DFT results

1. Pb7V4O8F18 (P21/c): r2SCAN shifted to the HSE06 gap lowest photon energy with direct absorption coefficient α_dir ≥ 1 μm⁻¹ 3.77 eV, theoretical onset–gap separation (E_onset − E_gap) 0.07 eV, lowest photon energy with direct absorption coefficient α_dir ≥ 10 μm⁻¹ 4.41 eV, direct optical absorption coefficient α at λ = 589 nm 0.00 per μm, maximum theoretical PV efficiency for a 0.5-micrometer-thick absorber (direct absorption only) 0.3 %
2. La-Y-Ni compound LaY₂Ni₆ (P6/mmm): r²SCAN Fermi-level density of states 0.40 per eV per atom
3. potassium sodium lead arsenide (KNaPb₂As₂) (P3m1): r2SCAN+rVV10 splitting of the top two valence bands 0.63 eV
4. magnesium tantalum niobium nitride (Mg₄TaNb₃N₈) (R3̄m): r²SCAN plasma energy 4.81 eV, √⟨v_F²⟩ 5.60 ×10⁵ m/s, resistivity–mean free path product (ρλ) 12.7 ×10⁻¹⁶ Ω m², ħω_p,min 2.50 eV, Drude plasma energy (maximum over directions) 5.62 eV, product of resistivity and electron mean free path along the most favourable axis 9.38 ×10⁻¹⁶ Ω m²
5. Nb-Pt compound Nb₈Pt (I4/mmm): r²SCAN plasma energy 5.17 eV, √⟨v_F²⟩ 4.74 ×10⁵ m/s, resistivity–mean free path product (ρλ) 9.58 ×10⁻¹⁶ Ω m², ħω_p,min 4.76 eV, Drude plasma energy (maximum over directions) 5.90 eV, product of resistivity and electron mean free path along the most favourable axis 7.33 ×10⁻¹⁶ Ω m²
6. potassium sodium osmium fluoride (KNaOsF₆) (P312): r²SCAN μ_Os 1.01 μ_B
7. zirconium tantalum germanide (Zr₅TaGe₄) (P4/m): r²SCAN mean atomic volume 18.9 A^3/atom
8. MnCrO₄ (manganese chromate) (C2/m): r2SCAN+U ΔE to next VB (same spin) 0.07 eV
9. rubidium manganese chromium chloride (Rb₃MnCr₂Cl₉) (P3̄m1): r2SCAN+U+rVV10 mean atomic volume 24.7 A^3/atom
10. NiPt3Al4 (R3): r²SCAN abs. cross section per particle volume (small sphere in water, 400–700 nm) 13 μm²/μm³, abs. cross section per particle volume (small sphere in water, 700–1350 nm) 3.9 μm²/μm³
11. Y4IrGe8 (Pmm2): r²SCAN abs. cross section per particle volume (small sphere in water, 400–700 nm) 16 μm²/μm³, abs. cross section per particle volume (small sphere in water, 700–1350 nm) 6.8 μm²/μm³
12. Sr-Ir-Zn compound SrIr₃Zn₂ (P6/mmm): r²SCAN number of electrons in occupied 5d states per Ir atom 8.3, centre of gravity of the occupied Ir 5d states with respect to the Fermi energy -2.44 eV, number of electrons in occupied 3d states per Zn atom 9.9, centre of gravity of the occupied Zn 3d states with respect to the Fermi energy -7.33 eV
13. yttrium uranium arsenide (Y₂UAs₃) (I4/mmm): r²SCAN Y 4d PDOS at E_F (states/eV/Y atom) 0.22, U 6d PDOS at E_F (states/eV/U atom) 0.20, U 5f PDOS at E_F (states/eV/U atom) 0.92, As 4s PDOS at E_F (states/eV/As atom) 0.001, As 4p PDOS at E_F (states/eV/As atom) 0.055
14. Ti-Rh-Sn compound TiRhSn (P6₃/mmc): r²SCAN average partial charge on titanium by Bader partitioning 1.23 e, average partial charge on rhodium by Bader partitioning -1.22 e, average partial charge on tin by Bader partitioning -0.01 e
15. Ba₄Al₃TiO₄(PO₄)₄F₄ (P1̄): r²SCAN Fermi-level density of states 0.073 per eV per atom
16. BCl₃ (boron trichloride) (P6₃/m): r2SCAN+rVV10 energy above the ground-state hull 0.0 meV per atom, energy of cohesion 3.73 eV/atom, crystal density 1.96 g/cm3 [observed: BCl3 (hexagonal, P63): density = 1.8 g/cm³ (calculated from unit cell)]
17. Ag₄Cl₆F (C2): r2SCAN+rVV10 minimum silver–fluorine bond distance d_min 2.11 Å, minimum silver–chlorine bond distance d_min 2.36 Å
18. Hf-Ga compound HfGa₂ (Cmmm): r²SCAN unscreened plasma energy of the conduction electrons 4.43 eV, lowest of the three principal unscreened plasma energies 3.69 eV, first (lowest) plasmon energy 15.66 eV, solar absorptance of an opaque sample 42 %, T_lum (film thickness 10 nm) 17 %, energy width ΔE of the hyperbolic window 0.00 eV
19. Ti-Pd-Bi compound Ti₂Pd₉Bi (P4/mmm): r²SCAN number of electrons in occupied 6p states per Bi atom 3.1, centre of gravity of the occupied Bi 6p states with respect to the Fermi energy -4.47 eV
20. Mg-Pt-Au compound Mg₇Pt₂Au₂ (Imm2): r²SCAN real relative permittivity (n² − k²) at 633 nm -14, absorptive part ε_2 of the complex permittivity for 633 nm light 12
21. thallium cerium zinc telluride (TlCeZnTe₃) (Cmcm): HSE theoretical lowest direct bandgap 2.24 eV
22. Dy-Pd-Ga compound DyPdGa (Pnma): r²SCAN number of electrons in occupied 4p states per Ga atom 2.3, centre of gravity of the occupied Ga 4p states with respect to the Fermi energy -2.49 eV
23. lanthanum yttrium telluride (LaY₃Te₄) (Cmmm): r2SCAN+rVV10 number of electrons in occupied 5d states per La atom 2.3, number of electrons in occupied 4f states per La atom 0.2, centre of gravity of the occupied La 4f states with respect to the Fermi energy -1.93 eV, number of electrons in occupied 4d states per Y atom 2.2, number of electrons in occupied 5s states per Te atom 1.6, centre of gravity of the occupied Te 5s states with respect to the Fermi energy -12.81 eV
24. yttrium bismuth antimonide (Y₅Bi₂Sb₂) (Cmce): r2SCAN+rVV10 number of electrons in occupied 5s states per Sb atom 1.5, centre of gravity of the occupied Sb 5s states with respect to the Fermi energy -10.11 eV, number of electrons in occupied 5p states per Sb atom 3.8, centre of gravity of the occupied Sb 5p states with respect to the Fermi energy -3.38 eV